Li2NiO6I (R3, no. 146), point defect Co_Ni, 1/4 substitution by HSE (remark: doubtful: it includes the strain energy of another functional's geometry) → ΔE_sub -1.5 eV
TaTe2 (R3m, no. 160), 2D sheet, 2 ML by LDA → work function 5.3 eV
Ca2SnO4 (Pbam, no. 55), point defect Cu_Ca, 1/8 substitution by GGA-PBEsol → total spin moment per cell 1 μB, maximum spin magnetic moment on a single atom 0.585 μB
HfAs(010) (Cmcm, no. 63), 9.7 Å thick layer by HSE12s → computed E_gap 0.0 eV
Ba2Au3Zn4Sn (C222, no. 21), point defect Cd_Zn (site 2 of 3), 1/12 substitution by r²SCAN → density of states within about 0.4 eV of the Fermi energy 0.476 states/eV per atom
Rh15Ir2Pt19 (Cm, no. 8), closely spaced dopants by r2SCAN-L (remark: doubtful: it includes the strain energy of another functional's geometry) → E(pair) − E(isolated defects) -0.083 eV
SrZnOTe (P63mc, no. 186), point defect Zn_Sr[0], 32 atoms/cell by evGW0@r2SCAN → computed largest Eg near the Fermi energy 2.534 eV, computed energy separation between the highest filled and lowest empty states 2.534 eV
Ti2WCu4Al (P21/m), (010) surface, 6.7 Å film by r²SCAN → average distance from each atom to its closest neighbor 2.484 Å, extent of the slab's atomic coordinates along the surface normal 5.032 Å, shortest nearest-neighbor distance 2.426 Å